Formula	Symmetry	System	Functional	εzz (z normal to the (110) plane) [%]
rutile chromium dioxide	P42/mnm	-0.8% isotropic strain within the (110) plane	PBEsol	0.346
YTaAg3Ga3	P-4m2	+1% isotropic strain within the (110) plane	r2SCAN	-0.932
layered perovskite Li2La2Ti3O10	-	+0.75% isotropic strain within the (110) plane	PBEsol	-0.472
Ge2Si	I-4m2	-1% isotropic strain within the (110) plane	r2SCAN	0.707
NaMnAs	P4/nmm	+1.2% isotropic strain within the (110) plane	PBEsol	-0.537
NaPb3	P4/mmm	-1.5% biaxial strain in the (110) plane	r2SCAN	2.319
anti-K2NiF4-type Ca4P2O	-	+1.5% isotropic strain within the (110) plane	LDA	-0.901
BaCaTi2O6	P4/mmm	-0.8% isotropic strain within the (110) plane	PBE	0.490
stannite Cu2CdGeSe4	I-42m	+0.75% biaxial strain in the (110) plane	r2SCAN	-0.618
FePd6Au	P4/mmm	+1% isotropic strain within the (110) plane	PBE	-0.859
TiCo2Al	P4/mmm	+2% biaxial strain in the (110) plane	PBE	-1.503
Sr2RuNbO6	P4/mmm	+0.8% isotropic strain within the (110) plane	PBE	-0.642
GaAl3N4	P-4m2	-2.4% biaxial strain in the (110) plane	r2SCAN	2.398
Ru2GeSi	P4/mmm	+1% isotropic strain within the (110) plane	r2SCAN	-1.029